DFT results

[r2SCAN] Ga₃ZrLa in Cmcm, orthorhombic: avg. Bader vol. (La) = 22.7 Å3, avg. Bader vol. (Zr) = 18.2 Å3, avg. Bader vol. (Ga) = 22.9 Å3
[r2SCAN] MnFe in Pmmn: avg. Bader vol. (Mn) = 12.3 Å3, avg. Bader vol. (Fe) = 12.8 Å3
[r2SCAN] PdMg₁₁Sr in C2/m, monoclinic: avg. Bader vol. (Sr) = 22.4 Å3, avg. Bader vol. (Mg) = 16.3 Å3, avg. Bader vol. (Pd) = 70.6 Å3
[r2SCAN] Ag₃Pt in R3̄m, rhombohedral: avg. Bader vol. (Pt) = 17.8 Å3, avg. Bader vol. (Ag) = 16.1 Å3
[r²SCAN+rVV10] CuSbTe₂ (copper antimony ditelluride) in Pnma, orthorhombic: avg. Bader vol. (Cu) = 16.2 Å3, avg. Bader vol. (Sb) = 28.1 Å3, avg. Bader vol. (Te) = 35.0 Å3
[r2SCAN] Sr₇Ba₂ in P3̄1m, trigonal: avg. Bader vol. (Ba) = 56.7 Å3, avg. Bader vol. (Sr) = 59.9 Å3
[r²SCAN+rVV10] ordered LiInSe₁.₅S₀.₅ in C2, monoclinic: avg. Bader vol. (Li) = 3.7 Å3, avg. Bader vol. (In) = 20.5 Å3, avg. Bader vol. (Se) = 38.7 Å3, avg. Bader vol. (S) = 35.1 Å3
[r²SCAN+U] AuCoF₅ in C2/c, monoclinic: avg. Bader vol. (Co) = 9.0 Å3, avg. Bader vol. (Au) = 18.1 Å3, avg. Bader vol. (F) = 14.2 Å3
[r²SCAN+U] Sr12Zn2Co6O25 in C2/m: avg. Bader vol. (Sr) = 16.0 Å3, avg. Bader vol. (Zn) = 10.0 Å3, avg. Bader vol. (Co) = 8.0 Å3, avg. Bader vol. (O) = 13.5 Å3
[r2SCAN] RbCmW2O8 in C2/c: avg. Bader vol. (Rb) = 23.3 Å3, ⟨V_Bader⟩(Cm) = 16.7 Å3, avg. Bader vol. (W) = 9.2 Å3, avg. Bader vol. (O) = 13.6 Å3
[r2SCAN] CoNbB₃ in Cmcm, orthorhombic: avg. Bader vol. (Nb) = 10.8 Å3, avg. Bader vol. (Co) = 9.6 Å3, avg. Bader vol. (B) = 7.6 Å3
[r2SCAN] La2Sc3Ge4 in P21/c: avg. Bader vol. (La) = 23.2 Å3, avg. Bader vol. (Sc) = 12.6 Å3, avg. Bader vol. (Ge) = 30.6 Å3
[r²SCAN+rVV10] InTl₂Br₃ in R3̄c, rhombohedral: avg. Bader vol. (Tl) = 32.2 Å3, avg. Bader vol. (In) = 31.1 Å3, avg. Bader vol. (Br) = 38.8 Å3
[r2SCAN] NbCo2Ru in P4/mmm: avg. Bader vol. (Nb) = 12.4 Å3, avg. Bader vol. (Co) = 12.0 Å3, avg. Bader vol. (Ru) = 16.2 Å3
[r2SCAN] Hf₃Ge₂ in P4/mbm, tetragonal: avg. Bader vol. (Hf) = 16.6 Å3, avg. Bader vol. (Ge) = 22.0 Å3
[r2SCAN] Al₅CuW₂ in P4/mmm, tetragonal: avg. Bader vol. (W) = 30.9 Å3, avg. Bader vol. (Cu) = 13.7 Å3, avg. Bader vol. (Al) = 8.1 Å3
[r²SCAN+rVV10] C12H24Cl2CuN4O18Sr2 in P-1: avg. Bader vol. (Cl) = 30.5 Å3
[r2SCAN] PtRhNi₂Si₂ in P4mm, tetragonal: avg. Bader vol. (Ni) = 10.6 Å3, avg. Bader vol. (Rh) = 15.8 Å3, avg. Bader vol. (Pt) = 18.2 Å3, avg. Bader vol. (Si) = 9.4 Å3
[r²SCAN+rVV10] MnFrP in P4/nmm, tetragonal: avg. Bader vol. (Fr) = 41.0 Å3, avg. Bader vol. (Mn) = 13.5 Å3, avg. Bader vol. (P) = 29.4 Å3
[r2SCAN] Sn₂GaIn₂Zn in Ibam, orthorhombic: avg. Bader vol. (Zn) = 17.9 Å3, avg. Bader vol. (In) = 26.9 Å3, avg. Bader vol. (Ga) = 20.5 Å3, avg. Bader vol. (Sn) = 27.7 Å3
[r2SCAN] Zr3Rh4Sn in Pm: avg. Bader vol. (Zr) = 13.7 Å3, avg. Bader vol. (Rh) = 20.7 Å3, avg. Bader vol. (Sn) = 18.9 Å3
[r2SCAN] CuRu₄Nb₃ in I4/mmm, tetragonal: avg. Bader vol. (Nb) = 12.6 Å3, avg. Bader vol. (Ru) = 17.6 Å3, avg. Bader vol. (Cu) = 11.9 Å3
[r2SCAN] RuAg₃Sr₂O₆ in C2/m, monoclinic: avg. Bader vol. (Ag) = 24.2 Å3, avg. Bader vol. (Sr) = 16.9 Å3, avg. Bader vol. (Ru) = 10.0 Å3, avg. Bader vol. (O) = 13.7 Å3
[r²SCAN+rVV10] C₁₅H₂₁Br₃ in R3, rhombohedral: avg. Bader vol. (C) = 9.5 Å3, avg. Bader vol. (H) = 6.4 Å3, avg. Bader vol. (Br) = 35.8 Å3